Simulation summary

crystal  space group  case  theory  remark  result
Hf3Ag  Pm-3m  -  GGA-PBE  doubtful  average electron speed at the Fermi level 2.271 10⁵ m/s
Hf2CSi  R-3m  -  LDA  -  D(E) averaged from about 0.2 eV below to about 0.2 eV above EF 0.364 states/eV per atom
LiCaP  P-62m  +1% equibiaxial strain in (0001)  rSCAN  -  effective mass of electrons 0.38 mₑ
TaNb3Se6  Pm  +2% biaxial strain in the (001) plane  GGA-PBEsol  -  volume 19.9 A^3/atom
HfSi7C8  P3m1  -  LDA  -  volume 10.8 A^3/atom
TiAlN2  R3m  -  GGA-PBE  -  volume 11.5 A^3/atom
Li4Na2HgPb  P4/mmm  -0.8% equibiaxial strain in (001)  WC  -  D(E) averaged from about 0.2 eV below to about 0.2 eV above EF 0.432 states/eV per atom
HfF2I2  Cmmm  -  vdW-DF-C09  -  theoretical bandgap energy 1.23 eV